Simulation summary

Crystal, Space group, System, Theory, Theoretical E_gap [eV]
AgInPBr, #24, at p = 2 GPa, HSEsol, 1.33